DFT results

Within HSE, Nb on Zn's site in MgZnSe2 (P-4m2) (an ordered alloy) is found to have a shortest Nb–Se bond length, q = 0 of 2.61 angstrom and an off-centre displacement of the Nb atom at charge 0 of 0.11 angstrom.